Calculated properties

ωB97X-D3(BJ) predicts that gaseous IrCp(C2H4)(CO)⁺ (doublet, cation of: carbonyl(cyclopentadienyl)(ethylene)iridium) has a Hirshfeld spin population on the ethylene ligand of 0.12 and a Hirshfeld spin population of the CO ligand of 0.09.

ωB97X-D3(BJ) gives gaseous HfF4(C2H4)⁻ (doublet, anion of: (ethylene)tetrafluorohafnium) a Hirshfeld spin population on the ethylene ligand of 0.74.